Simulation summary

Task: estimate the r²SCAN result for HfCoRuIn (F-43m, cubic).
Answer: Drude plasma energy ħΩ_p 1.23 eV, rms Fermi velocity ⟨v_F²⟩^(1/2) 2.57 ×10⁵ m/s and ρ_0 × λ 109 ×10⁻¹⁶ Ω m²

Task: estimate the r²SCAN result for BaPd(PO4)2 (C2/m, monoclinic).
Answer: energy above the hull (EAH) 2 meV per atom, atomisation energy per atom 5.14 eV per atom and density 4.47 g/cm3